Computed values

- VMo2C2(11-20) slab (R-3m, no. 166), 7.4 Å thin film: r²SCAN+SOC electronic DOS in a window of about ±0.2 eV centered on the Fermi energy 0.684 states/eV per atom
- La6NbO12 (R-3), (10-11) surface, 13.2 Å film: optPBE-vdW work function 5.52 eV
- CoCuIn (Cmcm, no. 63), Zn incorporated on the In sublattice (Zn_In), 1/8 substitution: DFT-r2SCAN electronic DOS in a window of about ±0.4 eV centered on the Fermi energy 0.530 states/eV per atom, total magnetic moment per cell 0.054 μ_B, maximum site-projected spin moment 1.767 μ_B
- Mo3VS6Se2 (Cm, no. 8), neutral vanadium self-interstitial, 24-atom supercell, referenced to the pure elements: rVV10 (remark: doubtful: the cells may differ in a second way, such as a distortion that only some of them made, so their differences needn't come from the stated change) ΔE_f -0.47 eV
- KNa2P, (110)-oriented film, ≈8-Å-thick layer, indices in the ordered crystal's lattice basis: HSE12 electron affinity 2.53 eV
- VOF2 (Imm2), sheet, 3 layers: DFT-r2SCAN electron affinity 5.89 eV
- TiCoAl4, (010)-oriented film, thickness ≈ 10 Å, indices referred to the ordered cell, Pt substituted for the outermost Al: r²SCAN-L work function 4.49 eV
- Ti3Si5C8 (Pm, no. 6), P incorporated on the C sublattice (P_C) (site 3 of 8), 1/16 substitution: DFT-r2SCAN total magnetic moment per cell 1 μ_B, maximum site-projected spin moment 0.232 μ_B
- CaPdMnGe2(100) slab (I-4m2, no. 119), 6.2 Å thin film: r²SCAN+rVV10 work function 3.90 eV
- hexagonal Laves phase Be2Re(10-10) slab, 11.3 Å thin film: DFT-PBEsol mean NN distance 2.252 Å, slab thickness between the outermost nuclei 10.18 Å, shortest interatomic distance 2.055 Å
- ZrNb2MoS8 (P3m1, no. 156), neutral antisite Mo on the Nb sublattice (Mo_Nb) (site 2 of 2), supercell size: 36 atoms: PBEsol+DMFT largest long-lived d-shell local moment in the paramagnetic state 0.268 μ_B, maximum short-time (τ = 0) d-shell moment 1.768 μ_B
- PbSnSTe(010) slab (P2_1/m, no. 11), 8.6 Å thin film: HSE12 electron affinity 3.30 eV
- Na4MoN2SO (P1): PET-MAD-S 1.6 (machine-learned potential) bulk modulus B_0 36 GPa
- TaNbMoMn (P4mm, no. 99): DFT-PBEsol electronic DOS in a window of about ±0.4 eV centered on the Fermi energy 0.669 states/eV per atom
- BaGaGeH(11-20) slab (P3m1, no. 156), 4.3 Å thin film: r²SCAN+D3(BJ) surface energy σ 0.85 J/m^2
- ZnTe (P6422), Ge substituting for Zn, 1 in 12: DFT-r2SCAN energy of substitution 1.49 eV